Si(111), with one Cl on each top Si atom, etch step (*Si)SiCl3 → *SiCl + SiCl2(g) (SiCl2 leaving; once the site has reacted with 2 HCl), 1.15 nm² cell; HSE06-D3(BJ)//r2SCAN+rVV10 (remark: r2SCAN+rVV10 missed its lab check on desorption; includes the strain of a crowded layer); E_rxn to the isolated products 0.55 eV; ΔE_des of the gaseous product 0.42 eV
Al(CH₃)₂Cl₂(ads) → Al(CH₃)Cl₂(ads) + CH₃(ads) on Al₃Ti(110) with Al termination; RPBE//rev-vdW-DF2 (remark: this method puts whole depositions too far uphill); ΔE_rxn (species adsorbed separately) -0.16 eV
α-cristobalite SiO₂(101) with single silanols (one OH per surface Si) at 4.9 per nm², reaction O-Hf(C5H5)(NMe2)2* + OH → O-Hf(C5H5)(NMe2)(NMeCH2)* + H2O (hydrogen abstraction by a radical; following O-H* + HfCp(NMe2)3 → O-Hf(C5H5)(NMe2)2* + HNMe2; the grafted Hf is bonded to one O of the surface), lateral cell area of 1.63 nm²; RPBE//r2SCAN+rVV10 (remark: not checked against measurements); E(separated products) − E(separated reactants) -1.33 eV; reaction energy ΔE, separated reactants → separated products, at the most favorable site found -1.38 eV
the reaction AlCl3F* → AlCl3* + F* on Al-terminated Al3Ta(110); optB88-vdW//rev-vdW-DF2 (remark: this method puts whole depositions too far uphill); ΔE_rxn (species adsorbed separately) 0.14 eV
bare (110) face of tungsten, reaction [C4H4S]* + Mo(CO)6 → [C4H4S]Mo(CO)5* + CO at a full inhibitor layer of thiophene (bound by thiophene → C4H4S*; 2.7 per nm²), slab cell with a surface area of 1.48 nm²; rev-vdW-DF2//r2SCAN+rVV10 (remark: not checked against measurements; other bonds change too); ΔEr for forming the adsorbed products from the non-interacting reactants -2.01 eV; E(separated products) − E(separated reactants) 0.55 eV
OH-terminated amorphous InGaZnO₄ (6.9 OH nm⁻²), reaction O-H* + HfCl4 → O-HfCl3* + HCl at a full inhibitor layer of aniline (bound by aniline + OH* → C6H6N* + H2O; 4.3 per nm²), slab cell with a surface area of 1.16 nm²; optB88-vdW//r2SCAN+rVV10 (remark: not checked against measurements; one patch of a glass that a learned potential made; the slab has a lower form); E(separated products) − E(separated reactants) 0.03 eV
BO* + * → B* + O* on Mo(321), with * a surface site; RPBE//rev-vdW-DF2 (remark: not checked against measurements); ΔE_rxn (species adsorbed separately) 0.09 eV
cleavage of hydrogen from surface-bound CH₃CHCH₂, with CH₃CHCH and H both staying adsorbed, on Mo₃Si(110) terminated by silicon; RPBE//rev-vdW-DF2 (remark: not checked against measurements); ΔE_rxn (species adsorbed separately) 0.18 eV
CH₂CCHCH* → CHCHCCH* + H* on Ru(10-15); r2SCAN+rVV10//rev-vdW-DF2 (remark: not checked against measurements); ΔE_rxn (species adsorbed separately) -0.35 eV
surface step Ir(CH₂CHCH₂)* + O* → Ir(CH₂CHCH)* + OH* on the (211) face of iridium; RPBE//rev-vdW-DF2 (remark: this method puts whole depositions too far uphill); ΔE_rxn (species adsorbed separately) 0.11 eV
amorphous Al2O3 with 7.2 OH per nm², reaction [C2H5O]* + Mo(NtBu)2(NMe2)2 → NMe2* + [C2H5O]Mo(NtBu)2(NMe2) (Mo(NtBu)2(NMe2)2 = bis(tert-butylimido)bis(dimethylamido)molybdenum) at a full inhibitor layer of ethanol (bound by EtOH + OH* → C2H5O* + H2O; 5.4 per nm²), 1.11 nm² cell; rev-vdW-DF2//r2SCAN+rVV10 (remark: not checked against measurements; one patch of a glass that a learned potential made; the slab has a lower form); E(separated products) − E(separated reactants) 1.43 eV
formation of Ru* and cyclo[CCHCHCHCH]* from Ru(cyclo[CCHCHCHCH])* on the RuAl(100) surface terminated by Al atoms; rev-vdW-DF2 (remark: this method puts whole depositions too far uphill); ΔE_rxn (species adsorbed separately) 0.87 eV
the reaction CHNH2* → NH2* + CH* on Rh(111); optB88-vdW//rev-vdW-DF2 (remark: not checked against measurements); ΔE_rxn (species adsorbed separately) -0.41 eV
the reaction TaBr3* → TaBr2* + Br* on Si-terminated TaSi2(10-12); RPBE//rev-vdW-DF2 (remark: this method puts whole depositions too far uphill; the surface itself rearranges); ΔE_rxn (species adsorbed separately) -0.17 eV
clean Ge(001)-(2×1), reaction B (second layer) + Ge (top layer) → B (top layer) + Ge (second layer) (direct exchange between the top two layers; the two bonded atoms swap places directly, with no adatom or vacancy to help), lateral cell area of 2.56 nm²; HSE06-D3(BJ)//r2SCAN+rVV10 (remark: not checked against measurements; a bare dimer is flat rather than buckled in some state); E_rxn 0.27 eV; reaction energy into the product at the optimal site identified 0.09 eV
EtCp + O → cyclo[C(CHCH₃)CHCHCHCH] + OH (all species adsorbed on Ni(111)); rev-vdW-DF2 (remark: not checked against measurements); ΔE_rxn (species adsorbed separately) -0.07 eV
OCHNCHO* → CHNCHO* + O* on Cu(111); optB88-vdW//rev-vdW-DF2 (remark: not checked against measurements); ΔE_rxn (species adsorbed separately) 1.93 eV
otherwise H-covered Si(001)-2×1, reaction F* + H* → HF(g) (recombinative desorption) at neighbouring atoms of two dimers in one row (Ge-F and Ge-H), 2.36 nm² cell; r2SCAN+rVV10 (remark: not checked against measurements; a state with two lone dangling bonds may have a lower, spin-polarized form); reaction energy ΔEr to the isolated products 2.06 eV; ΔE_rxn (adsorbed products, before desorption) 1.74 eV; energy of desorption of the gaseous product 0.32 eV
the reaction Ni(acac)* → Ni* + acac* on Si-terminated NiSi2(111), acac: acetylacetonate; optB88-vdW//rev-vdW-DF2 (remark: this method puts whole depositions too far uphill); ΔE_rxn (species adsorbed separately) 0.16 eV
cleavage of chlorine from surface-bound SiH₃Cl, with SiH₃ and Cl both staying adsorbed, on CoSi₂(111) terminated by silicon; optB88-vdW//rev-vdW-DF2 (remark: not checked against measurements); ΔE_rxn (species adsorbed separately) -0.62 eV
H-covered GaN(000-1), reaction H* + H* → H2(g) (recombinative desorption) at two neighbouring top atoms (N-H and N-H), H on three top atoms in four, 1.05 nm² cell; rev-vdW-DF2//r2SCAN+rVV10 (remark: not checked against measurements; its electronic state is in doubt); ΔE_rxn (adsorbed products, before desorption) 4.72 eV; energy of desorption of the gaseous product 0.06 eV
Al(CH₃CH(CH₂)CH₃)2* + ScBr₃* → Al(CH₃CH(CH₂)CH₃)2Br* + ScBr₂* on the Al/Sc-terminated Al₃Sc(111) surface; r2SCAN+rVV10//rev-vdW-DF2 (remark: this method puts whole depositions too far uphill); ΔE_rxn (species adsorbed separately) 0.86 eV
the reaction CH3CH(CH3)NCHCHNC(CH3)CH3* → CH3CH(CH3)NCHCHNC(CH2)CH3* + H* on Al/Co-terminated CoAl(110); rev-vdW-DF2 (remark: not checked against measurements); ΔE_rxn (species adsorbed separately) -0.70 eV
*WOCl₄ + *SiI₃ → *WOCl₃ + *SiClI₃ on Si-terminated tetragonal-phase WSi₂(112); rev-vdW-DF2 (remark: this method puts whole depositions too far uphill; the surface itself rearranges; an adsorbate has partly split); ΔE_rxn (species adsorbed separately) -0.01 eV